Simulation summary

| Crystal | Symmetry | Case | Functional | Remark | Result |
|---|---|---|---|---|---|
| In-Ga-Zn oxide (amorphous, 5:1:6 metal atomic ratio) | - | Zn atom (bonded to 4 O; 3.86 Å from the defect) at interstitial H (charge -1; as H on metal; nearest metals Zn at 1.7 Å, Zn at 1.7 Å, Zn at 1.8 Å, In at 2.9 Å and Zn at 3.3 Å) | LAK on r2SCAN geometries | such values missed their lab check; a learned potential made the glass; usually not the lowest form at this charge; includes a lasting rearrangement of the glass | C_Q(⁶⁷Zn) 28.3 MHz |
| antipolar orthorhombic (Pbca) Hf0.5Zr0.5O2 with Ge on 6.25% of the cation sites | - | clamped to the polar phase's (001) plane at +3% biaxial strain, in its own lowest orientation, one quasi-random Hf15Zr15Ge2O64 cell | HSE06 on r2SCAN+rVV10 geometries | not checked against measurements | energy relative to the monoclinic film 159.2 meV per formula unit |
| amorphous InGaZnO4 (cooled at 270 K/ps) | - | O atom (bonded to 1 In, 1 Ga and 1 Zn; 3.39 Å from the defect) at interstitial H (charge -1; as a hydroxyl; nearest metals Ga at 2.3 Å, Ga at 2.8 Å, In at 3.3 Å, In at 3.3 Å and In at 3.6 Å) | r²SCAN | not checked against measurements; a learned potential made the glass; metals trap two of the electrons, and in HSE06 such forms are almost never as stable as charge +1; without the cell's charged background, about 0.2 eV higher per unit of positive charge; with the core hole its sign may differ | initial-state O 1s core-level binding energy shift relative to the O average in the defect-free film -0.32 eV; initial-state ΔBE(O 1s) vs. the same atom without the defect -0.06 eV |
| hydrolysis of the Si–C bond in Si(OH)2F-CH2SiH3 (a cluster model of SiC or SiCO) by water in aqueous solution | - | pure water, 3 explicit water molecules added, via the associative pathway | ωB97M-V/SMD//B3LYP-D4 | this method missed its lab check | maximum Gibbs energy rise from the reactants or any minimum to a later transition state at 25 °C 171.8 kJ mol⁻¹; decadic logarithm of the Eyring–Polanyi rate per bond in s⁻¹ at 25 °C in neat water -17.3 |
| amorphous SiO2 with 4.1 OH per nm² | - | surface Si atom (bonded to 3 O, and to F of the adsorbate; 3.6 Å below the adsorbate-free surface's top heavy atom) beside reacted WF6 (split into F5W (on O) and F (on Si)), coverage 0.69 per nm² | HSE06 ΔSCF on r2SCAN+rVV10 geometries | its lab check passed, but had no case like this; one small patch, and a learned potential made the glass; the surface is metastable, as it has a lower form; other products may be lower | E_B(Si 2p3/2) (adsorbate-free surface E_vac = 0, calibrated to one experimental line) 109.27 eV; silicon 2p3/2 core-electron binding energy shift (ΔCEBE) from the same level in the substrate 0.36 eV |
| freestanding (111)-oriented nonpolar Pbcn ZrO2 thin film with a thickness of 5 cation layers | - | reference cell for hkl: 5.0 × 5.6 × 5.2 Å, O → NH substitutions per face: 2 per 48 Å² | r2SCAN+rVV10 | not checked against measurements | bulk energy of the parent phase with respect to monoclinic P21/c bulk 142.5 meV per cation |
| HI bound to the Si-terminated (210) face of TiSi (unit cell with b < c < a) | - | - | r2SCAN+rVV10//rev-vdW-DF2 | the same calculation in rev-vdW-DF2 missed its lab check | ΔE_ads (negative for stable adsorption) -0.69 eV |
| bare Cu(111) surface | - | reaction [C6H4S]H* + RuO4 → [C6H4S]ORuO2(OH)* at a full inhibitor layer of benzenethiol (bound by PhSH → C6H5S* + ½ H2; 5.4 per nm²), supercell area of 1.48 nm² | r2SCAN+rVV10 | - | net Bader charge of the reacting C atom at the TS 0.06 e; net Bader charge of the reacting H atom at the TS 0.24 e |
| O-covered Ir(111) (0.25 ML, fcc sites, 2×2) | - | surface Ir atom (bonded to 9 Ir, and to N of the adsorbate; 1.3 Å below the adsorbate-free surface's top heavy atom) beside intact adsorbed pyrrole, adsorption density 0.98 nm⁻² | r2SCAN ΔSCF on r2SCAN+rVV10 geometries | its lab check passed, but had no case like this; a bond of the surface opens | Ir 4f7/2 BE (vs. E_F, one-point calibration to experiment) 60.84 eV; iridium 4f7/2 core-electron binding energy shift (ΔCEBE) from the same level in the substrate 0.03 eV; Ir 4f7/2 CLS in the initial-state approximation, relative to the substrate peak -0.09 eV; relaxation contribution to the Ir 4f7/2 chemical shift with respect to the substrate peak 0.12 eV |
| CH2CCH* → CHCCH* + H* on Co/Si-terminated CoSi2(110) | - | - | rev-vdW-DF2 | this method missed its lab check | activation barrier relative to the adsorbed reactant 1.06 eV |
| second transition state in the aqueous cleavage of the Si-O bond of Si(OSiH3)2(CH3)-OSiH3 (a cluster model of a low-k organosilicate) by OH⁻ | - | 3 further explicit waters, etchant at 1 mol/L, associative path; at this point: Si-O breaks | ωB97M-V/SMD//B3LYP-D4 | - | Wiberg index of the scissile Si–O bond to the leaving group 0.20; charge of the central Si in Knizia's intrinsic atomic orbital scheme 1.78 e; IAO charge q(O) of the leaving atom -1.04 e |
| amorphous W45B30N25 | - | melt-quenched, atoms at rest | r2SCAN + Kubo-Greenwood on PBEsol geometries | this method missed its lab check on glasses; some light atoms bonded to each other; a learned potential made the glass | ρ_0 244 uOhm cm |
| 4H-SiC | P63mc | Pd on Si's site, on the hexagonal site of Si, net spin 1 μB at charge +1 and 2 μB at charge 0 | HSE | such barriers missed their lab check, and real ones can be far lower | nonradiative hole capture barrier in the Marcus approximation, charge state 0 before capture 0.39 eV |
| the gas-phase dissociative ionization e⁻ + CF3CO → CF2CO + F⁺ + 2 e⁻ | - | parent molecule: trifluoroacetyl radical | r2SCAN-D4//ωB97X-D3(BJ) | not checked against measurements | thermochemical threshold at 0 K 21.45 eV |
| reaction Ti(cyclo[CCHCHCHCH])(Cp)* → Ti(Cp)* + cyclo[CCHCHCHCH]* on Si-terminated C49-TiSi2(021) (axes a < c < b) | - | - | RPBE//rev-vdW-DF2 | this method puts whole depositions too far uphill | ΔE of reaction with adsorbates at infinite separation 0.43 eV |
| isolated slab with 8 metal-atom layers built from bulk P42/nmc Hf0.5Zr0.5O2 in the (100) orientation | - | indexing cell: 3.6 × 3.6 × 5.2 Å, cation order: alternating Hf/Zr planes, biaxial strain: -1.5%, adsorbates: none | PBEsol on r2SCAN+rVV10 geometries | not checked against measurements; the film left that phase as it relaxed, and what it became depends on the search | surface excess energy per unit area, averaged over both sides and referenced to the equally strained crystal 1.215 J/m2; ΔE vs. unstrained bulk m-phase (P21/c) 457.9 meV per cation; abs(E_vac(top face) − E_vac(bottom face)) 0.00 eV |
| In-Ga-Zn oxide (amorphous, 1:1:2 metal atomic ratio) | - | O atom (bonded to 2 Ga and 1 Zn at 1.80 to 2.07 Å), quenched structure 2, no defects | LAK on r2SCAN geometries | such values missed their lab check; a learned potential made the glass | C_Q (e²qQ/h) of ¹⁷O 4.30 MHz |
| amorphous Ga-Zn oxide (Ga:Zn = 1:1) | - | O atom (bonded to 2 Ga and 1 Zn; 2.59 Å from the defect) at interstitial H (charge -1; as H on metal; nearest metals Zn at 1.7 Å, Zn at 1.8 Å, Ga at 2.5 Å, Zn at 3.1 Å and Ga at 3.3 Å) | LAK on r2SCAN geometries | such values missed their lab check; a learned potential made the glass; usually not the lowest form at this charge | C_Q (e²qQ/h) of ¹⁷O 5.38 MHz |
| aqueous oxidation of the Si-Si bond of Si(SiH3)(CH3)(OH)-SiH3 (a cluster model of silicon with carbon) by H2O2 | - | stepwise oxidative pathway, 1 M etchant, 3 added explicit waters | LC-ωPBE-D3(BJ)/SMD//B3LYP-D4 | this method missed its lab check | maximum Gibbs energy rise from the reactants or any minimum to a later transition state at 25 °C 142.1 kJ mol⁻¹; decadic logarithm of the Eyring–Polanyi rate per bond in s⁻¹ at 25 °C with etchant at 1 mol dm⁻³ -12.1 |
| In-Ga-Zn oxide (amorphous, 3:1:2 metal atomic ratio) | - | O atom (bonded to 1 In, 1 Ga and 2 Zn; 3.01 Å from the defect) at an O vacancy holding one H (charge -1; as H on metal; the missing O was bonded to 2 In and 2 Zn; nearest metals In at 1.3 Å, In at 1.7 Å, In at 2.8 Å, Zn at 3.8 Å and Ga at 3.8 Å) | LAK on r2SCAN geometries | such values missed their lab check; a learned potential made the glass; metals trap two of the electrons, and in HSE06 such forms are almost never as stable as charge +1 | C_Q (e²qQ/h) of ¹⁷O -2.54 MHz |
| gas-phase reaction AlMe2(SH) → AlMe2 + SH | - | - | CCSD(T)//PBE0-D3(BJ) | not checked against measurements | bond-breaking enthalpy at 298 K 408.7 kJ mol⁻¹ |
| Mo on Ni's site in amorphous Ni50Zr50 | - | mean over sites | RPBE on r2SCAN geometries | not checked against measurements; a learned potential made the glass; only 1 site gave a value; sites were chosen for an easy hop of the host's atom | attractive interaction energy with a neighbouring Ni vacancy (negative if repulsive) -0.20 eV; migration energy for exchange with a neighbouring Ni vacancy 0.54 eV |
| In-Ga-Zn oxide (amorphous, 4:1:1 metal atomic ratio) | - | O atom (of a hydroxyl; neighbours In at 2.13 Å (which has 5 O), In at 2.25 Å (6 O), In at 2.53 Å (6 O); H at 0.978 Å; 0.98 Å from the defect) at interstitial H (charge +1; as a hydroxyl; nearest metals In at 2.4 Å, In at 2.6 Å, In at 2.7 Å, Zn at 2.7 Å and In at 3.1 Å) | r2SCAN with a full core hole | such values missed their lab check; a learned potential made the glass | defect-induced shift of the same atom's O K-edge onset 2.31 eV; centre-of-gravity shift of the O K-edge absorption spectrum with respect to the same atom in the defect-free cell 1.01 eV |
| the Σ33 (714)[11-2] symmetric tilt grain boundary in CsCl-type RuAl | - | - | GGA-PBEsol | not checked against measurements | grain boundary energy per unit area 1.764 J/m2 |